Computed values

Crystal	Space group	Case	Theory	Remark	Density of states within about 0.4 eV of the Fermi level [states/eV per atom]	Spin polarisation near the Fermi level [%]	Largest spin moment on one atom [μB]	Energy relative to the unstrained cell [meV/atom]	Uniaxial stress, positive in tension [GPa]
InCr4NiSe8	F-43m	+1.5% uniaxial strain along [001]	PBEsol	doubtful	0.412	68.18	2.845	0.917	0.980